Simulation summary

r2SCAN+rVV10 gives a surface O atom (bonded to 3 Mo, and to Al of the adsorbate; 0.1 Å above the adsorbate-free surface's top heavy atom) beside intact adsorbed AlMe2(OiPr) on p(2×1)-O/Mo(110) (0.5 ML, threefold hollow) (adsorption density 0.89 nm⁻²) (remark: at best metastable, as a reacted form is lower) an O-Mo bond length (min) of 2.07 Å, a maximum bond distance r_max(O–Mo) of 2.17 Å and a surface–adsorbate O–Al bond length of 1.85 Å.
LAK ΔSCF on r2SCAN geometries predicts that an O atom (neighbours Ga at 1.89 Å (which has 4 O), In at 2.14 Å (5 O), In at 2.26 Å (5 O), Zn at 2.28 Å (4 O); 2.5 Å from the defect) at an O vacancy holding one H (charge +1; as H on metal; the missing O was bonded to 2 In, 1 Ga and 1 Zn; nearest metals In at 2.1 Å, Zn at 2.2 Å, In at 2.2 Å, Ga at 2.4 Å and In at 3.6 Å) in amorphous In-Ga-Zn oxide (In:Ga:Zn = 10:1:1) (remark: not checked against measurements; a learned potential made the glass; without the cell's charged background, about 0.2 eV higher per unit of positive charge) has an O 1s XPS binding energy shift vs. the mean over O atoms in the defect-free film of 0.79 eV.
r2SCAN+rVV10 predicts that SiMe3(NMe2) adsorbed on hydroxylated anatase TiO2(001), with 4.7 terminal OH per nm² (molecular adsorption, coverage 0.78 nm⁻²) (remark: not checked against measurements; the real surface's reconstruction is left out; at best metastable, as a reacted form is lower in r2SCAN+rVV10) has an electronic adsorption energy ΔE_ads, exothermic negative of -0.96 eV.
ωB97M-V/SMD//B3LYP-D4 with no outer waters gives [Zn(C₆H₅O₂)(H₂O)₄]+ in water (octahedral, singlet, ligand bound by 1 phenolic O and 1 phenolic OH, protonated at coordinated phenolic O; ligand, in any protonation state: catecholate) an intrinsic atomic orbital partial charge on zinc of 1.56 e, an intrinsic atomic orbital charge on the catecholate ligand of -0.82 e, a mean q_IAO per H₂O ligand of 0.06 e and an IAO charge on the most positive H of 0.436 e.
PBEsol + Boltzmann transport with a constant mean free path predicts that tetragonal SrNiSi₃ (I4mm) (structure optimized with r2SCAN) (remark: not checked against measurements) has a relative resistivity change in a transverse magnetic field (orbital effect, averaged over three axes, B times mean free path of 100 T nm) of 1.6 %, a relative resistivity change in a transverse magnetic field (orbital effect, averaged over three axes, B times mean free path of 1000 T nm) of 38 %, an orbital Δρ/ρ (B ∥ I, three-axis average, Bℓ = 100 T nm) of 0.74 % and an orbital Δρ/ρ (B ∥ I, three-axis average, Bℓ = 1000 T nm) of 14 %.
r²SCAN gives Ti at the Ru(0001)/N-terminated wurtzite AlN(000-1) coincidence interface (solute on the most open Ru site, one per 0.76 nm², 4:3 cell match, 30° rotation, AlN strain 0.5% and 0.5%) (remark: not checked against measurements; an idealized interface, with no sites tried inside the AlN) an E_seg vs. substitutional solute in bulk Ru (E_seg < 0: segregation favored) of -1.77 eV.
LDA gives rutile TiO2 with 1 Ca for Ti and 1 O vacancy in 8 formula units (lowest arrangement found, stress-free, space group Cm, the ideal rutile cell's axes a ≤ b, single domain at 0 K and fixed strain) (remark: the same calculation in r2SCAN+rVV10 missed its lab check; undoped rutile TiO2 comes out much too soft) a mean static relative permittivity of 34.5, an ε_a(0) of 34.7, a b-axis static k value of 34.7 and a static k value in the c direction of 34.3.
transition-state theory on r2SCAN-D4//PBE0-D3(BJ) gives the gas-phase reaction VF4 + H2O → VF3(OH) + HF (remark: not checked against measurements; the saddle lies below the separated products; the barrier from the reactants' complex may be much higher) a decadic logarithm of the rate per molecule (s⁻¹) at T = 200 °C with 100 Pa of the co-reactant of 1.2, a decadic logarithm of the rate per molecule (s⁻¹) at T = 300 °C with 100 Pa of the co-reactant of 1.5 and a decadic logarithm of the rate per molecule (s⁻¹) at T = 400 °C with 100 Pa of the co-reactant of 1.7.
GGA-PBEsol gives the band of the C-C stretch of CH bonded to C and Si (one mode per cell) at the reacting site after the step C2H2(g) → C2H2* (at the two atoms of one dimer (bare Si and bare Si)) on otherwise H-passivated Si(001)-(2×1) surface (A_cell = 2.4 nm²) (remark: the product may have lower forms) an average length of the stretching bonds of 1.356 Å.
ωB97M-V//ωB97X-D3(BJ) predicts that gaseous MnMe(CO)2 (name: dicarbonyl(methyl)manganese) has a C 2p character of the vertically ionized orbital of 37 %, a Mn 3d character of the vertically ionized orbital of 36 %, an O 2p character of the vertically ionized orbital of 18 %, a Mn 4s character of the vertically ionized orbital of 5 % and a r_rms (ionized orbital, vertical ionization) of 1.9 Å.
r2SCAN on HSE06 geometries predicts that a nearest-neighbor V(In)–Sn(In) pair in monoclinic InGaZnO₄ (P2/m) (Ga and Zn ordered in rows, charge -1, spin 1/2, on the In site with 6 O at a mean 2.19 Å and the In site with 6 O at a mean 2.19 Å, about C1 symmetry, nucleus: O with 1 Zn at 2.02 Å and 2 In at 2.23 Å, with the most spin) has a ¹⁷O NQCC of -12.3 MHz and a net unpaired spin inside the atomic Voronoi polyhedron of 0.798 electrons.
HSE gives a nearest-neighbor V(O)–V(O) pair in alpha-Al₂O₃ (R-3c) (charge +1, spin 1/2, about Ci symmetry, nucleus: O with 4 Al at 1.83 to 2.01 Å, 3.57 Å from the atom with the most spin, mean of 2 alike) a p-orbital spin population in the atom's PAW sphere of 0.007 electrons.
r2SCAN with half a core hole predicts that an O atom (neighbours Zn at 2.16 Å (which has 4 O), Zn at 2.27 Å (4 O), In at 2.30 Å (5 O), In at 2.35 Å (6 O), In at 2.40 Å (6 O)) in amorphous In-Zn oxide (In:Zn = 1:1) (defect-free, quenched sample 4, 1 eV broadening, energy scale calibrated to ZnO's measured peak) (remark: such values missed their lab check; a learned potential made the glass) has an O K-edge absorption onset at a cross section of 0.25 Mb of 530.87 eV, a centre of gravity of the oxygen K-edge X-ray absorption spectrum over 528–548 eV of 537.60 eV, an O K-edge XANES peak energy (peak 1 of 2) of 532.6 eV and an energy of the 2nd of 2 maxima in the oxygen K-edge X-ray absorption spectrum of 537.0 eV.
HSE gives N(O) in bixbyite In₂O₃ (most stable geometry for each charge state) (remark: the supercell may bias an open shell's anisotropy; not checked against measurements) an E_f(strained) − E_f(unstrained) for q = +2 at E_F = E_VBM, hydrostatic ΔV/V_0 = -1.5% of 111 meV, an E_f(strained) − E_f(unstrained) for q = +2 at E_F = E_VBM, hydrostatic ΔV/V_0 = +1.5% of -112 meV, a ΔE_f at +2% biaxial strain in the (001) plane, lowest-energy defect orientation, q = +2, E_F = E_VBM of -195 meV, a change in defect formation energy at -1% strain under uniaxial stress along [110] for charge state +2, most favorable orientation, Fermi level at the VBM of -24 meV and a change in defect formation energy at +1% strain under uniaxial stress along [110] for charge state +2, most favorable orientation, Fermi level at the VBM of -46 meV.
LAK on r2SCAN geometries predicts that a Ga atom (bonded to 5 O; to 4 O without the defect; 2.67 Å from the defect) at an O vacancy (charge 0; the missing O was bonded to 3 Ga; nearest metals Ga at 1.4 Å, Ga at 1.5 Å, Ga at 2.3 Å, Ga at 2.7 Å and Ga at 3.4 Å) in amorphous indium gallium oxide with an atomic In:Ga ratio of 1:5 (remark: such values missed their lab check; a learned potential made the glass; includes a lasting rearrangement of the glass) has a C_Q(⁷¹Ga) of 20.5 MHz.
HSE06-D3(BJ)//r2SCAN+rVV10 predicts that the etch step (*N)2(*NH)SiF + HF(g) → (*N)2SiF2···*NH2 (HF adding across the Si-N back bond (to *NH)) on β-Si3N4(0001) with 6.0 OH and 6.0 NH per nm² (1.50 nm² cell) (remark: r2SCAN+rVV10 missed its lab check on barriers; the surface is metastable, as it has a lower form) has an activation energy E_a with respect to the adsorbed reactant state of 1.24 eV, a relative TS energy (separated reactants = 0) of 0.85 eV and a back-reaction barrier of 0.44 eV.